Experimentally, unstrained TiN (NaCl type, Fm-3m) has a Young's modulus of 390 GPa. Experimentally, unstrained TiN (cubic, Fm-3m) has a shear modulus of 192 GPa and a Poisson's ratio of 0.19. TiN (lattice fixed to that of ZrN) was studied in PET-OMAD-S (machine-learned potential), where its shear modulus (Hill average) equals 83.24 GPa, its Young's modulus (Hill average) equals 197.3 GPa, its elastic constant C11 equals 166.1 GPa, its elastic constant C12 equals 73.52 GPa, its elastic constant C44 equals 123.2 GPa and its Poisson's ratio (Hill average) equals 0.185.
As measured, Sn (Fd-3m) has a C11 of 69.1 GPa (α (diamond cubic)), a C12 of 29 GPa (diamond) and a C44 of 36.2 GPa (gray tin). As measured, Sn (I41/amd) has a Poisson's ratio of 0.34 (polycrystal, rolled). As measured, Sn (tetragonal (white tin), I41/amd) has a Young's modulus of 53 GPa. As measured, Sn (β, I41/amd) has a shear modulus of 18.4 GPa (293 K). Within revTPSS, α-Sn (Fd-3m) is found to have a shear modulus (Hill average) of 20.19 GPa, a Young's modulus (Hill average) of 52.26 GPa, an elastic constant C11 of 61.69 GPa, an elastic constant C12 of 32.56 GPa, an elastic constant C44 of 25.14 GPa and a Poisson's ratio (Hill average) of 0.294.
Within PET-OMat-S (machine-learned potential), ordered In0.2Al0.8Sb (Cm, monoclinic) is found to have a shear modulus (Hill average) of 25.11 GPa and a Young's modulus (Hill average) of 63.64 GPa.
Within MACE-MPA-0+D3(BJ) (machine-learned potential), omeiite (OsAs2) (Pnnm) is found to have a shear modulus (Hill average) of 138.5 GPa, a Young's modulus (Hill average) of 342.9 GPa, a Poisson's ratio (Hill average) of 0.238, a longitudinal speed of sound in a polycrystal of 5.986 km/s, a transverse speed of sound in a polycrystal of 3.512 km/s and an elastic Debye temperature of 453.0 K.
Pb3S2Se (P-3m1, trigonal) was studied in PET-MAD-S 1.6 (machine-learned potential), where its shear modulus (Hill average) equals 25.54 GPa, its Young's modulus (Hill average) equals 66.07 GPa, its elastic constant C11 equals 86.32 GPa, its elastic constant C12 equals 30.89 GPa, its elastic constant C13 equals 43.10 GPa and its elastic constant C33 equals 72.72 GPa.
PbB2SiO6 (R-3, rhombohedral) was studied in MACE-MPA-0 (machine-learned potential), where its shear modulus (Hill average) equals 65.71 GPa, its Young's modulus (Hill average) equals 170.9 GPa, its elastic constant C11 equals 331.8 GPa, its elastic constant C12 equals 83.66 GPa, its elastic constant C13 equals 99.52 GPa and its elastic constant C33 equals 147.6 GPa.
Within SevenNet-0 (machine-learned potential), Ge3Si (P-4m2) is found to have a shear modulus (Hill average) of 23.69 GPa, a Young's modulus (Hill average) of 62.63 GPa, an elastic constant C11 of 90.35 GPa, an elastic constant C12 of 40.68 GPa, an elastic constant C13 of 43.89 GPa and an elastic constant C33 of 90.15 GPa.
Within SevenNet-0 (machine-learned potential), GaScO3 (R32, rhombohedral) is found to have a shear modulus (Hill average) of 76.39 GPa, a Young's modulus (Hill average) of 202.1 GPa, an elastic constant C11 of 315.5 GPa, an elastic constant C12 of 154.4 GPa, an elastic constant C13 of 127.2 GPa and an elastic constant C33 of 271.9 GPa.
Within MACE-MPA-0 (machine-learned potential), Hf3Co3GeSi2 (P-6, hexagonal) is found to have a shear modulus (Hill average) of 92.52 GPa, a Young's modulus (Hill average) of 238.4 GPa, an elastic constant C11 of 284.6 GPa, an elastic constant C12 of 128.5 GPa, an elastic constant C13 of 148.3 GPa and an elastic constant C33 of 269.3 GPa.
Cd2HgZnS4 (P3m1, trigonal) was studied in SevenNet-0 (machine-learned potential), where its shear modulus (Hill average) equals 15.93 GPa, its Young's modulus (Hill average) equals 43.50 GPa, its elastic constant C11 equals 75.02 GPa, its elastic constant C12 equals 45.93 GPa, its elastic constant C13 equals 37.81 GPa and its elastic constant C33 equals 90.64 GPa.
Within PET-OMat-S (machine-learned potential), Mn3Si (Pm-3m) is found to have a shear modulus (Hill average) of 68.29 GPa, a Young's modulus (Hill average) of 168.6 GPa, an elastic constant C11 of 138.8 GPa, an elastic constant C12 of 89.50 GPa, an elastic constant C44 of 131.0 GPa and a Poisson's ratio (Hill average) of 0.235.
TaSi3C2Ge2 (Pm, monoclinic) was studied in SevenNet-l3i5 (machine-learned potential), where its shear modulus (Hill average) equals 38.48 GPa, its Young's modulus (Hill average) equals 104.5 GPa, its Poisson's ratio (Hill average) equals 0.358, its longitudinal speed of sound in a polycrystal equals 5.506 km/s, its transverse speed of sound in a polycrystal equals 2.587 km/s and its elastic Debye temperature equals 346.3 K.
Within PET-MAD-S 1.6 (machine-learned potential), PbGe7 (Amm2, orthorhombic) is found to have a shear modulus (Hill average) of 28.04 GPa, a Young's modulus (Hill average) of 71.77 GPa, a Poisson's ratio (Hill average) of 0.280, a longitudinal speed of sound in a polycrystal of 3.957 km/s, a transverse speed of sound in a polycrystal of 2.187 km/s and an elastic Debye temperature of 247.0 K.
Within DFT (PBE), ordered In0.5Ga0.5Sb (Pmc21, orthorhombic) (remark: doubtful) is found to have a shear modulus (Hill average) of 22.14 GPa, a Young's modulus (Hill average) of 56.13 GPa, a Poisson's ratio (Hill average) of 0.268, a Vickers hardness (empirical estimate) of 3.344 GPa, a longitudinal speed of sound in a polycrystal of 3.608 km/s and a transverse speed of sound in a polycrystal of 2.033 km/s.
NaLiTaNbO6 (R3) was studied in SevenNet-l3i5+D3(BJ) (machine-learned potential), where its shear modulus (Hill average) equals 39.87 GPa, its Young's modulus (Hill average) equals 103.8 GPa, its elastic constant C11 equals 211.7 GPa, its elastic constant C12 equals 111.0 GPa, its elastic constant C13 equals 32.25 GPa and its elastic constant C33 equals 102.1 GPa.
Within MACE-MPA-0 (machine-learned potential), Ce2YLuO6 (Pm, monoclinic) is found to have a shear modulus (Hill average) of 25.73 GPa, a Young's modulus (Hill average) of 72.04 GPa, a Poisson's ratio (Hill average) of 0.400, a longitudinal speed of sound in a polycrystal of 4.576 km/s, a transverse speed of sound in a polycrystal of 1.868 km/s and an elastic Debye temperature of 258.7 K.
When RbCaF3 (Pm-3m) is measured, the shear modulus is 27.28 GPa (cubic perovskite, 298 K, Hill average of measured single-crystal elastic constants, ultrasonic pulse). Within DFT-LDA, cubic RbCaF3 is found to have a shear modulus (Hill average) of 31.37 GPa, a Young's modulus (Hill average) of 80.90 GPa, an elastic constant C11 of 143.0 GPa, an elastic constant C12 of 24.60 GPa and an elastic constant C44 of 19.91 GPa.
Within DFT (PBEsol), ScCu2GaO4 (P-3m1, trigonal) is found to have a shear modulus (Hill average) of 50.15 GPa, a Young's modulus (Hill average) of 135.7 GPa, an elastic constant C11 of 215.7 GPa, an elastic constant C12 of 80.72 GPa and an elastic constant C13 of 109.0 GPa.
Within DFT (PBEsol), zinc-blende Si0.5Ge0.5 is found to have a shear modulus (Hill average) of 56.30 GPa, a Young's modulus (Hill average) of 137.3 GPa and an energy relative to the P-3m1 structure of -4.36 meV/atom.
Within PET-OMat-S (machine-learned potential), PtNiSi (P63/mmc) is found to have a shear modulus (Hill average) of 48.47 GPa, a Young's modulus (Hill average) of 134.6 GPa, an elastic constant C11 of 302.4 GPa, an elastic constant C12 of 197.5 GPa, an elastic constant C13 of 184.6 GPa and an elastic constant C33 of 187.5 GPa.
ordered Ga0.5Al0.5Bi (P-4m2, tetragonal) (lattice fixed to that of GaAlSb2) was studied in DFT (PBE) (remark: doubtful), where its shear modulus (Hill average) equals 17.65 GPa, its Young's modulus (Hill average) equals 48.14 GPa, its elastic constant C11 equals 84.17 GPa, its elastic constant C12 equals 42.33 GPa, its elastic constant C13 equals 49.77 GPa and its elastic constant C33 equals 76.97 GPa.
In the lab, Ta (Im-3m) shows a shear modulus of 68.9 GPa (293 K, isotropic aggregate), a Young's modulus of 186 GPa (body-centered cubic, 298 K), a C11 of 267 GPa (single crystal, 300 K), a C12 of 160 GPa (bcc, single crystal), a C44 of 81.8 GPa (single crystal, 298 K, adiabatic) and a Poisson's ratio of 0.35 (bcc, soft annealed). Ta (Im-3m, cubic) was studied in EAM (force field), where its shear modulus (Hill average) equals 68.18 GPa, its Young's modulus (Hill average) equals 182.9 GPa, its elastic constant C11 equals 261.0 GPa, its elastic constant C12 equals 158.2 GPa, its elastic constant C44 equals 82.34 GPa and its Poisson's ratio (Hill average) equals 0.342.
La2MnAlO6 (P4/mmm, tetragonal) was studied in CHGNet 0.3.0 (machine-learned potential), where its shear modulus (Hill average) equals 69.70 GPa, its Young's modulus (Hill average) equals 185.6 GPa, its elastic constant C11 equals 270.1 GPa, its elastic constant C12 equals 136.1 GPa, its elastic constant C13 equals 150.3 GPa and its elastic constant C33 equals 236.1 GPa.
Within PET-OMat-S (machine-learned potential), Cd3ZnPbSeTe4 (C222, orthorhombic) is found to have a shear modulus (Hill average) of 7.47 GPa, a Young's modulus (Hill average) of 20.89 GPa, a Poisson's ratio (Hill average) of 0.398, a longitudinal speed of sound in a polycrystal of 2.814 km/s, a transverse speed of sound in a polycrystal of 1.160 km/s and an elastic Debye temperature of 118.5 K.